Computed values

With DFT-PBEsol, we obtain for CsZnCdBO3Cl2 [R3] a bulk modulus B of 30 GPa.

Calculations on Y2SiS [#141] with HISS yield a bulk modulus B of 80 GPa.